DFT results

We ran HISS on missing O atom with F added, near the boundary of amorphous SiO2 on amorphous InGaZnO4 (at a depth of 6.4 Å in amorphous InGaZnO4 from interface 1) (remark: one site in one model; shallow levels aren't counted) and found that its thermodynamically stable charge state for all Fermi levels in the gap of amorphous InGaZnO4 is 1 e.